Simulation summary

a shorted capacitor of wurtzite AlN (0001) between Al(111) electrodes, 10 cation planes thick, fcc Al strained to fit the film, abrupt single-domain model; LDA on r2SCAN+rVV10 geometries (remark: not checked against measurements; an electrode reconstructed); out-of-plane electric field E_film (negative if opposed to the polarization P) 0.3 MV/cm
aqueous cleavage of the Si-O bond of SiF2-O in the ring SiF2O(SiH2O)2 (a cluster model of strained SiO2) by water (helped by H3PO4), 3 added explicit waters, c(etchant) = 1 mol/L, along the associative path; ωB97M-V/C-PCM//B3LYP-D4 (remark: this method missed its lab check; in ωB97M-V/SMD it lies below a neighboring minimum, so is no barrier from that side); G_rel of the 2nd TS (H transfer, 25 °C, reference: reactants at infinite separation) 34.4 kJ mol⁻¹; ΔG‡ for Si-O cleavage with H transfer via TS3 measured from the separated reactants at 25 °C 35.9 kJ mol⁻¹
amorphous In-Ga-Zn oxide (In:Ga:Zn = 1:2:1), In atom (bonded to 6 O; 3.59 Å from the defect) at an O vacancy holding one H (charge +1; as H on metal; the missing O was bonded to 1 Ga and 3 Zn; nearest metals Zn at 1.7 Å, Zn at 1.9 Å, Zn at 2.1 Å, Ga at 2.7 Å and In at 3.5 Å); r2SCAN (remark: such values missed their lab check, which had only other elements; a learned potential made the glass); quadrupole coupling constant C_Q of ¹¹⁵In -219 MHz; electric field gradient asymmetry parameter 0.75
Pt(111) (clean surface), MoO2Cl2 adsorbed on a full inhibitor layer of trimethoxy(propyl)silane (bound by Si(nPr)(OMe)3 → SiC6H15O3* + ½ H2; 1.8 per nm²), A = 1.67 nm² per cell; r2SCAN+rVV10; closest approach of the molecule's Mo to any inhibitor H atom 3.06 angstrom; height of the precursor Mo atom above the topmost heavy atom of the undisturbed layer 0.5 angstrom; net molecular charge in the adsorbed state (Bader partitioning) -0.31 e
4H-SiC (P6₃mc, hexagonal), rhodium in an interstitial position, net magnetization 2 μB (q = +1), 1 μB (q = 0), metastable geometry for q = 0; HSE06 (remark: the spin is unsure; such energies were too low in their lab check); E_em^vert (e⁻ capture, initial q = +1) 0.49 eV; vertical photoionization energy for electron emission from charge state 0 2.57 eV; vertical emission energy for radiative hole capture at charge state 0 0.57 eV; E_abs for hole photoemission to the valence band from q = +1 (vertical) 2.65 eV
gas-phase reaction SeH(OiPr) → SeH + OiPr; a collision-limit estimate on r2SCAN-D4//PBE0-D3(BJ) (remark: not checked against measurements); upper-bound log10 k(p→∞) at 200 °C, with k in s⁻¹ -4.7; upper-bound log10 k(p→∞) at 300 °C, with k in s⁻¹ -0.8; upper-bound log10 k(p→∞) at 400 °C, with k in s⁻¹ 2.0
sphalerite-structure AlN:Sc (33.3 at.% of cations), zero stress, one Al₃₂Sc₁₆N₄₈ special quasirandom structure (SQS); LDA (remark: not checked against measurements); E − E_wz 52.7 meV per formula unit
gas-phase reaction Zn(hmds)2 → Zn(hmds) + hmds, hmds: bis(trimethylsilyl)amido; a collision-limit estimate on ωB97M-V//PBE0-D3(BJ) (remark: not checked against measurements); upper-bound log10 k(p→∞) at 200 °C, with k in s⁻¹ -23.4; upper-bound log10 k(p→∞) at 300 °C, with k in s⁻¹ -15.6; upper-bound log10 k(p→∞) at 400 °C, with k in s⁻¹ -10.1
pristine TiN(100), HfCl4 adsorbed on a full inhibitor layer of 3-hexyne (bound by hexyne → C6H9* + ½ H2; 2.8 per nm²), A = 1.78 nm² per cell; transition-state theory on r2SCAN+rVV10 (remark: not checked against measurements; its electronic state is in doubt; with estimated vibrations); decadic logarithm of the molecular desorption rate constant in s⁻¹ at 150 °C 12.5
CC(O)CC(C)O(ads) → CC(C)O(ads) + CCO(ads) on Mo(321); optB88-vdW//rev-vdW-DF2 (remark: not checked against measurements); reaction energy for separately adsorbed reactants and products -0.11 eV
initially bare m-ZrO₂(1̄11) after adsorption of 6.8 HCl/nm², removal of one surface atom as ZrCl4(g), surface area of 1.33 nm² per cell; RPBE//r2SCAN+rVV10 (remark: not checked against measurements; a rebuilt layer, which a real surface needn't reach; an upper bound); removal energy of the most easily removed site found, with surface species providing any ligands 1.12 eV
supported Rh_2 cluster on a single layer of MoTe₂, most stable flat-lying geometry; r2SCAN+rVV10; shortest Rh-Rh bond length in the cluster 2.62 angstrom; nearest-neighbour distance to surface Te 2.47 angstrom; overall charge state of the cluster from Bader charge analysis -0.31 e; cluster net spin magnetic moment from Hirshfeld analysis 1.6 μ_B; cluster adhesion energy referenced to the unrelaxed gas-phase cluster in its supported shape (positive means bound) 4.29 eV
fluorine incorporated in place of oxygen in an amorphous oxide of In, Ga and Zn in the atomic ratio 1:3:6, oxygen position formerly bound to one zinc atom at 2.15 Å and three indium atoms at 2.12, 2.29 and 2.41 Å; HSE06 (remark: a learned potential made the glass; not checked against measurements; one site in one model); ΔE for filling V_O with ½F₂ (q = 0 → +1, E_F = E_CBM, negative if favorable) -4.30 eV; ΔE for filling V_O with ½F₂ (q = +2 → +1, E_F = E_CBM, negative if favorable) -4.33 eV
peroxide defect (q = +2) formed by hole self-trapping in amorphous Ga-Zn oxide with Ga:Zn = 2:1, within a few angstroms of one oxygen site at the valence band top, originally bonded to gallium at 1.82 Å and zinc at 1.90 and 1.93 Å, Fermi level at the conduction band bottom, relative to the film without the defect; DD-PBE0 (remark: a learned potential made the glass; not checked against measurements, and a related check on crystals missed; one site in one model); ΔE_f (charge +2) 6.25 eV
m-HfO₂, hafnium self-interstitial, charge +1, spin 1/2, about C1 symmetry, nucleus: Hf with 7 O at 2.11 to 2.26 Å and 1 Hf at 2.72 Å, 2.72 Å from the atom with the most spin; HSE06 (remark: hardly checked against measurements for such a metal; the orbital term is left out, and may be large; the isotropic part lacks core polarization); A_iso(¹⁷⁷Hf) 82.7 MHz; b(¹⁷⁷Hf) in A∥ = a + 2b 12.6 MHz
GaSb; HSE06; distance between Sb and its 4 nearest Ga neighbours 2.64 angstrom; Sb–Ga bond-stretching stiffness for each of the 4 Ga atoms closest to Sb 5.4 eV/Å²
the gas-phase dissociation GaMe2(NHMe) → GaMe2 + NHMe; B2GP-PLYP-D3(BJ)//ωB97X-D3(BJ) (remark: not checked against measurements); bond dissociation energy at 0 K 3.70 eV
a-InGaZnO₄ cooled at a rate of 3 × 10¹² K/s, H atom (of a hydroxyl; nearest O at 0.990 and 1.84 Å; its O has Zn at 2.02 Å (which has 4 O), In at 2.17 Å (5 O), In at 2.32 Å (5 O)) at interstitial H (charge -1; as a hydroxyl; nearest metals In at 2.5 Å, Zn at 2.6 Å, In at 2.6 Å, Ga at 2.8 Å and Zn at 2.8 Å); LAK on r2SCAN geometries (remark: such values missed their lab check, which had only other elements; a learned potential made the glass; it may ionize in a larger cell; metals trap two of the electrons, and in HSE06 such forms are almost never as stable as charge +1); NQCC C_Q for ²H 0.219 MHz; electric field gradient asymmetry parameter 0.05
W(110) (clean surface), reaction [C2H3O2]* + Mo(NMe2)4 → NMe2* + [C2H3O2]Mo(NMe2)3* (Mo(NMe2)4 = tetrakis(dimethylamido)molybdenum) at a full inhibitor layer of acetic acid (bound by AcOH → C2H3O2* + ½ H2; 7.4 per nm²), less one molecule per cell,, A = 1.48 nm² per cell; rev-vdW-DF2//r2SCAN+rVV10 (remark: not checked against measurements; a structure isn't fully relaxed; from a constrained structure, not a true saddle); energy of the transition state with respect to the separated reactants 6.30 eV; activation energy from the adsorbed state 6.68 eV
the gas-phase dissociative electron attachment e⁻ + IrF(CO) → IrF⁻ + CO; ωB97M-V//ωB97X-D3(BJ) (remark: not checked against measurements); thermodynamic threshold (T = 0 K) 0.94 eV
gaseous OsO2F⁻, singlet, anion of: fluorodioxoosmium; ωB97M-V//ωB97X-D3(BJ); ΔE(singlet → triplet) excluding zero-point energy 0.43 eV
gaseous Rh(O)H⁺, quartet, cation of: hydridooxorhodium; ωB97M-V//ωB97X-D3(BJ) (remark: the doublet is spin-contaminated, so the true gap may differ much); E_elec(S = 1/2) − E_elec(S = 3/2) 0.34 eV
reaction Ru(C6H6)(chd)(g) + 2 H2(g) → Ru(s) + C6H6(g) + 3 C2H4(g), chd: 1,3-cyclohexadiene; optB88-vdW//rev-vdW-DF2 (remark: this method missed its lab check, putting depositions too far uphill); ΔE_rxn (electronic) -0.51 eV; ΔG at 200 °C with each gas at 1 bar -1.51 eV; ΔG at 300 °C with each gas at 1 bar -1.76 eV; ΔG at 400 °C with each gas at 1 bar -2.00 eV
Ge, phosphorus–fluorine complex (P_Ge–Fᵢ), ground-state configuration in each charge state; HSE06; relaxation volume of the defect with charge 0 2.9 Å3; strain derivative of the formation energy in charge state 0 under tensile biaxial strain in the (001) plane -17 meV/%; lowest slope of formation energy vs. tensile strain among defect orientations, uniaxial stress along [110], charge 0 -11 meV/%; strain derivative of the defect formation energy for uniaxial stress along [110] (tensile strain positive), charge state 0, maximum over defect orientations -5 meV/%
α-quartz SiO₂, technetium atom occupying a silicon lattice site, q = +2, S = 1/2, approximately C2 symmetry; r2SCAN on HSE06 geometries; total net spin on oxygen atoms 0.33 electrons; total net spin on silicon atoms 0.01 electrons; total net spin on technetium atoms 0.65 electrons
Si-H scission by HF (aq., Si(GeH₃)₂(SiH₃)-H cluster for SiGe), 3 added explicit waters, c(etchant) = 1 mol/L, along the associative path; LC-ωPBE-D3(BJ)/SMD//B3LYP-D4 (remark: this method missed its lab check; the change with temperature is unreliable); log10 of the Eyring rate constant per bond (s⁻¹) at 80 °C and 1 M etchant -2.1
intermediate of the gas-phase ligand exchange InCp + AlCl3 → InCl + AlCpCl2, S = 0, new bonds formed and old bonds not yet broken; ωB97M-V//ωB97X-D3(BJ) (remark: not checked against measurements); enthalpy at 298 K with respect to the infinitely separated reactants -85.7 kJ mol⁻¹
the Cu vacancy on fcc Cu(311), ideal cut; r2SCAN + transition-state theory with r2SCAN vibrations (remark: this method missed its lab check on pure metals' adatoms); log₁₀(D_∥ / cm² s⁻¹) of the defect at 300 °C, parallel to [01̄1] -7.2; log₁₀ δD (surface mass transport, cm³/s, 100 °C, along [01̄1]) -21.8; log₁₀ δD (surface mass transport, cm³/s, 300 °C, along [01̄1]) -17.7; log₁₀ δD (surface mass transport, cm³/s, 400 °C, along [01̄1]) -16.5
neutral Zn atom interacting with a neutral Lu atom in vacuum, for the lowest-energy unrestricted determinant found; scalar-relativistic r2SCAN; net number of unpaired electrons at 2.8 Å 1
c-In₂O₃, scandium atom occupying an indium lattice site, on In bonded to 6 O at 2.19 Å on average, magnetization 1 μB per cell at charge +1 and 0 μB per cell at charge 0; DD-r2SCAN + one-dimensional multiphonon theory with HSE06 coupling (remark: other routes probably dominate; such values missed their lab check badly, and real capture can be far faster); electron-capture cross section of the +1 charge state at 300 K, direct multiphonon process 7.3e-21 cm²
the aqueous cleavage of the As-O bond of As(OH)2-OAs(OH)2 (a cluster model of the native oxide of a III-V compound of As) by F⁻, 3 further explicit waters, etchant at 1 mol/L, associative path; r2SCAN-D4/SMD//B3LYP-D4 (remark: this method missed its lab check); largest free energy barrier at 25 °C measured from the reactants or any preceding minimum 51.4 kJ mol⁻¹; log10 of the Eyring rate constant per bond (s⁻¹) at 25 °C and 1 M etchant 3.8
cluster of 4 Mo atoms on the clean W termination of WC(0001), unreacted adsorbed state; RPBE (remark: the same calculation in r2SCAN+rVV10 missed its lab check); energy of the heaped or upright form less the flat-lying form 1.52 eV